crystal; case; method; remark; Ge···Ge separation between the attacked centre and the departing atom [Å]; separation between the Ge under attack and the incoming molecule's S [Å]; distance between the attacking molecule's sulfur and the transferring hydrogen [Å]; distance between the leaving-group germanium and the transferring hydrogen [Å]
amorphous phase of GeSe; reaction Ge-Ge + H2S → Ge-SH + H-Ge of one molecule with one Ge-Ge bond, product, at a typical 2.72 Å Ge–Ge bond, attacked Ge bonded to 2 Se and 1 Ge, leaving Ge to 2 Se and 2 Ge at 114°, 115° and 127° to the bond; r2SCAN+rVV10; "a learned potential made the glass; other bonds change too"; 3.32; 2.53; 2.41; 1.54